DFT results

According to rev-vdW-DF2, the reaction MoO2(acac)2* → MoO2(acac)* + acac* on Mo(321) precovered with 5.4 Al per nm² (1.67 nm² cell, acac: acetylacetonate) (remark: the barrier may be too high, as the path starts above the reactants' lowest state) has a breaking Mo-O bond distance at the TS of 2.60 Å, a ν‡ (magnitude of the imaginary frequency, fixed slab) of 88 cm⁻¹, a transition-state net Bader charge of the adsorbate of -3.71 e and a zero-point vibrational energy correction to the forward reaction barrier of 0.00 eV.